| compound | symmetry | system | method | remark | defect formation enthalpy ΔH$_{f}$ [eV] |
|---|---|---|---|---|---|
| Sn3Si5 | P1 | neutral Si vacancy (site 1 of 5), 32-atom cell, Si-rich | DFT (r2SCAN) | doubtful: it includes the strain energy of another functional's geometry | 0.3 |
| WMoSeTe$_{3}$ | P3m1, no. 156 | neutral Te vacancy (site 3 of 3), pure-element reservoirs, 24-atom supercell | DFT (PBE) | doubtful: it includes the strain energy of another functional's geometry | 2.1 |
| PbCdPF | P4/nmm | neutral Pb vacancy, 32-atom cell, from the pure elements | r²SCAN+rVV10 | - | 2.0 |
| CdHg$_{5}$Te$_{6}$ | P31m, no. 157 | neutral Cd antisite on the Te site (site 2 of 3), pure-element reservoirs, 36-atom supercell | PW91 | doubtful: it includes the strain energy of another functional's geometry | 2.1 |
| 3R-MoSe$_{2}$ | - | neutral Mo self-interstitial, 36-site supercell, μ_Se at the Se-rich limit | r²SCAN+rVV10 | doubtful: it includes the strain energy of another functional's geometry | 5.9 |
| Al$_{2}$O$_{3}$ | R-3, no. 148 | neutral Al vacancy (site 2 of 3), 40-site supercell, μ_Al at the Al-rich limit | DFT (r2SCAN) | - | 13.7 |
| Y$_{2}$TaNbO$_{8}$ | C2, no. 5 | neutral O vacancy (site 4 of 4), pure-element reservoirs, 24-atom supercell | DFT (PBE) | - | 6.2 |
| beta-Y$_{2}$Si$_{2}$O$_{7}$ | C2/m, no. 12 | neutral Y self-interstitial, pure-element reservoirs, 33-atom supercell | SCAN | doubtful: it includes the strain energy of another functional's geometry | 4.2 |
| MoRuP | P31m, no. 157 | neutral H interstitial, pure-element reservoirs, 27-atom supercell | PET-OMat-S (machine-learned potential) | - | 0.8 |
| In$_{2}$GaAlSb$_{4}$ | P-4m2, no. 115 | neutral Ga antisite on the Sb site (next to 2 Ga and 2 In), pure-element reservoirs, 32-atom supercell | DFT (PBEsol) | doubtful | 0.9 |
| TiMo2Si6 | C222 | neutral B interstitial, 36-atom cell, from the pure elements | r²SCAN+SOC | doubtful: it includes the strain energy of another functional's geometry | 1.5 |
| TaRuN | P4/nmm | neutral Ta vacancy, 24-atom cell, from the pure elements | DFT (PBE) | - | 1.0 |
| alpha-Ge$_{3}$N$_{4}$ | - | neutral H interstitial, 28-site supercell, μ_N at the N-rich limit | PET-OMat-S (machine-learned potential) | - | 0.3 |
| β-WB | Cmcm | neutral B vacancy, 28-atom cell, W-rich | DFT (PBEsol) | - | -0.4 |
| GeSi$_{3}$C$_{4}$ | P3m1, no. 156 | neutral C vacancy (site 4 of 4), pure-element reservoirs, 32-atom supercell | DFT (PBEsol) | doubtful: it includes the strain energy of another functional's geometry | 3.8 |
| RuCoNiAl | F-43m | neutral Al vacancy, 32-atom cell, from the pure elements | DFT (PBEsol) | - | 3.4 |
| GeBi$_{2}$Te$_{4}$ | R-3m, no. 166 | neutral Te vacancy (3-fold site), pure-element reservoirs, 28-atom supercell | optB88-vdW | - | 1.6 |
| Mg$_{3}$SeTe$_{2}$ | I-4m2, no. 119 | neutral Mg vacancy (next to 4 Te), pure-element reservoirs, 30-atom supercell | PET-OMat-S (machine-learned potential) | - | 3.8 |
| MoGeSi | I4mm | neutral Mo vacancy, 27-atom cell, from the pure elements | MACE-MPA-0 (machine-learned potential) | - | 2.4 |
| rutile HfO2 | P42/mnm | neutral O vacancy, 24-atom cell, O-rich | SevenNet-0 (machine-learned potential) | - | 7.2 |
| BaSnP2O8 | C2/m | neutral O vacancy (site 2 of 3), 36-atom cell, from the pure elements | DFT (PBE) | - | 3.7 |
| GaAl$_{2}$N$_{3}$ | Cmc2$_{1}$, no. 36 | neutral Al antisite on the Ga site, pure-element reservoirs, 24-atom supercell | DFT (PBE) | - | -1.9 |
| Si-II | - | neutral Si self-interstitial, pure-element reservoirs, 32-atom supercell | GFN1-xTB (tight binding) | - | 1.5 |
| WMo$_{2}$Si$_{6}$ | C222, no. 21 | neutral Si vacancy (next to 2 Mo, 5 Si and 3 W), pure-element reservoirs, 36-atom supercell | DFT (r2SCAN) | - | 1.3 |
| Mg$_{4}$GeSiO$_{8}$ | P3m1, no. 156 | neutral Si self-interstitial, pure-element reservoirs, 28-atom supercell | SevenNet-l3i5 (machine-learned potential) | - | 3.0 |
| BiSbS$_{3}$ | Cm, no. 8 | neutral Sb vacancy (5-fold site), pure-element reservoirs, 30-atom supercell | PBE+D3(BJ) | - | 1.7 |
| LiPd$_{7}$ | Fm-3m, no. 225 | neutral Pd vacancy (next to 2 Li and 10 Pd), 32-site supercell, μ_Pd at the Pd-rich limit | DFT (PBEsol) | - | 1.4 |
| rock-salt RbBr | Fm-3m, no. 225 | neutral Br vacancy, 32-site supercell, μ_Br at the Br-rich limit | DFT (PBE) | doubtful: it includes the strain energy of another functional's geometry | 5.0 |
| hcp Al | P63/mmc | neutral Al interstitial, 72-atom cell, from the pure elements | DFT (PBEsol) | doubtful | 2.6 |
| CrB-type NiB | - | neutral B vacancy, 24-site supercell, μ_B at the B-rich limit | rev-vdW-DF2 | doubtful: it includes the strain energy of another functional's geometry | 0.1 |
| HfZrTiN$_{3}$ | P3m1, no. 156 | neutral B interstitial, pure-element reservoirs, 24-atom supercell | PET-OMat-S (machine-learned potential) | - | 5.6 |
| CuAu-ordered InGaSb$_{2}$ | P-4m2, no. 115 | neutral Ga vacancy, pure-element reservoirs, 32-atom supercell | PBE+D3(BJ) | doubtful: it includes the strain energy of another functional's geometry | 2.3 |